First-principles data

the product complex of the gas-phase abstraction TaBr5 + GeH3 → TaBr4 + GeH3Br, doublet | PW6B95-D3(BJ)//ωB97X-D3(BJ) (remark: not checked against measurements; strong spin-orbit coupling is left out) | enthalpy at 298 K relative to the separated reactants -103.6 kJ/mol
an intermediate of the gas-phase silylation Pt(CH3)2(cod) + SiHCl3 → Pt(SiCl3)(CH3)(cod) + CH4, singlet, whose only reacting bonds are the old Pt-C and the new Pt-Si; cod: 1,5-cyclooctadiene | PBE0-D3(BJ)//ωB97X-D3(BJ) (remark: not checked against measurements) | enthalpy at 298 K relative to the separated reactants -21.7 kJ/mol
an intermediate of the gas-phase ligand exchange TaHF4 + BH3 → TaH2F3 + BH2F, singlet, with both the old and the new bonds | r2SCAN-D4//ωB97X-D3(BJ) (remark: not checked against measurements) | enthalpy at 298 K relative to the separated reactants -67.7 kJ/mol
the reactant complex of the gas-phase abstraction TiF4 + GeH3 → TiF3 + GeH3F, doublet | r2SCAN-D4//ωB97X-D3(BJ) (remark: not checked against measurements) | enthalpy at 298 K relative to the separated reactants -8.3 kJ/mol
the reactant complex of the gas-phase protolysis RuCl4 + (CH3)2NNH2 → Ru(CH3N(CH3)NH)Cl3 + HCl, singlet | PBE0-D3(BJ)//ωB97X-D3(BJ) (remark: not checked against measurements; a ground state's spin is unsure) | enthalpy at 298 K relative to the separated reactants -116.0 kJ/mol
the reactant complex of the gas-phase abstraction Rh(MeCp)(chd) + Cl → Rh(cyclo[C(CH2)CHCHCHCH])(chd) + HCl, doublet; chd: 1,3-cyclohexadiene | ωB97M-V//ωB97X-D3(BJ) (remark: not checked against measurements) | enthalpy at 298 K relative to the separated reactants -195.5 kJ/mol
reactant complex of the gas-phase reaction MoH2Cp2 + SiF(OSiH3)3 → MoH2CpF + Si(OSiH3)3(cyclo[CHCHCHCHCH]), singlet; second reactant: a molecular model of a fluoride; surface modeled: silica | ωB97M-V//ωB97X-D3(BJ) (remark: not checked against measurements) | enthalpy at 298 K relative to the separated reactants -36.5 kJ/mol
SiH$_{3}$N(CH$_{3}$)$_{2}$···Br pre-reaction complex for gas-phase abstraction leading to SiH$_{3}$N(CH$_{2}$)(CH$_{3}$) + HBr, 2S+1 = 2 | ωB97M-V//ωB97X-D3(BJ) (remark: not checked against measurements) | enthalpy at 298 K relative to the separated reactants -49.2 kJ/mol